Calculated properties

Formula  Symmetry  Case  Theory  Remark  Result
MoPt2  Immm  r2SCAN structure, axes a < b < c  HSE06 + Boltzmann transport with a constant mean free path  the same calculation in r2SCAN missed its lab check; the lattice has imaginary phonons at 295 K in one or more functionals; so anisotropic that a polycrystal's value can lie far from the mean  effective carrier density derived from the magnitude of the averaged Hall coefficient at 295 K 6.66 ×10²² cm⁻³; 295 K Hall mobility per nm of MFP 1.09 cm²/(V s)
Mo (110), bare  -  reaction Mo(PhEt)2 → C16H19Mo* + H* (by C-H scission; Mo(PhEt)2 = bis(ethylbenzene)molybdenum) at a full inhibitor layer of bis(dimethylamino)dimethylsilane (bound by SiMe2(NMe2)2 → SiC6H17N2* + ½ H2; 2.0 per nm²), less one molecule per cell,, 10 Pa gas pressure, 1.54 nm² cell  transition-state theory on rev-vdW-DF2//r²SCAN+rVV10  not checked against measurements; a spectator ligand has slipped on or left its metal; a structure isn't fully relaxed; with estimated vibrations  log10 of the fraction of impinging molecules that react at 250 °C 0.0
Si  -  Mg$_{i}$, in the lowest-energy configuration along its migration path  DFT-HSE06  the same calculation in r2SCAN missed its lab check  relaxation volume at charge +2, Fermi level at the top of the valence band 13.8 Å³; relaxation volume in charge state +2 with the Fermi level at the conduction band minimum 8.1 Å³
4H-SiC  -  F$_{C}$–B$_{C}$ pair, 4H polytype, charge +2, on the C site with 4 Si at 1.89 Å and the C site with 4 Si at 1.88 to 1.90 Å, atom: Si with 2 C at 1.82 to 1.83 Å and 1 B at 1.84 Å, 1.8 Å from the defect  HSE06 ΔSCF on r²SCAN geometries  such values missed their lab check; the frozen core may make Si's shifts 10 to 20% too large  Si 2p core-level shift relative to the same site in the perfect crystal 0.67 eV; Si 2p binding energy minus its site-averaged value in the defect-free lattice 0.65 eV